Rh4PtNi (Pm); PBEsol; DOS within ~0.4 eV of EF: 1.710 states/eV per atom; spin polarization near the Fermi level: -6.47 %; largest single-site spin moment (m_max): 0.718 Bohr magnetons
ordered Ta0.25Nb0.75Co2Al (Pm-3m, cubic); r2SCAN; DOS within ~0.4 eV of EF: 0.236 states/eV per atom; spin polarization near the Fermi level: 95.11 %; largest single-site spin moment (m_max): 1.159 Bohr magnetons
silver copper manganese selenide AgCu2MnSe4 (Aem2, orthorhombic); PBEsol; DOS within ~0.4 eV of EF: 0.551 states/eV per atom; spin polarization near the Fermi level: 43.21 %; largest single-site spin moment (m_max): 2.672 Bohr magnetons; relative energy vs. I-42m ordering: 8.770 meV atom⁻¹
V4ZrS10 (P-3m1); rev-vdW-DF2; DOS within ~0.4 eV of EF: 0.602 states/eV per atom; spin polarization near the Fermi level: 17.65 %; largest single-site spin moment (m_max): 0.698 Bohr magnetons